Simulation summary

Ge1 S1 Se1 Sn1 (100) [Pmmn] (t_film = 9.9 Å) was studied in SG4 (remark: doubtful), where its WF equals 4.05 eV.

Within DFT-r2SCAN, Ru (10-11) (t_film = 4.1 Å) is found to have a WF of 4.98 eV. Experiment gives Ru (P63/mmc) a work function of 4.8 eV (polycrystal, preferred literature value).

Ba1 Pd2 Sb2 Zr1 (11-20) [P-3m1] (t_film = 9.1 Å) was studied in SOGGA, where its WF equals 3.53 eV.

Within DFT (LDA), P3 W2 (100) [C2/m] (t_film = 10.4 Å) is found to have a WF of 5.55 eV.

A neutral tantalum vacancy defect in a sheet of I2 O1 Ta1 (periodic cell with 32 atoms) was studied in DFT-PBEsol (remark: doubtful: the cell isn't fully relaxed), where its WF equals 5.16 eV.

Within DFT-PBEsol, a film, in (111) orientation, of CmPd3 (roughly 7 Å in thickness, lead in place of the outermost curium) is found to have a WF of 4.53 eV.

Within DFT-r2SCAN, N2 O1 Sn1 Ti4 (11-20) [P-6m2] (t_film = 4.6 Å) is found to have a WF of 3.29 eV.

The (100) surface of CaZn2GaAl [I-4m2] (6.1 Å film) was studied in DFT (LDA), where its WF equals 3.54 eV.

Within DFT-PBEsol, Mg4 Pt2 Y1 (001) [P42/mnm] (t_film = 4.4 Å) is found to have a WF of 3.70 eV.

The (010) surface of Mg2Si [Pnma] (6.3 Å film) was studied in DFT-HSE06, where its WF equals 4.41 eV.

Within HSE03, Ca3 In3 Pd1 Sn2 (10-10) [P-62m] (t_film = 6.5 Å) is found to have a WF of 3.75 eV.

A neutral V vacancy in a sheet of TiV2Se6 (27-atom cell) was studied in DFT-PBEsol, where its WF equals 5.29 eV.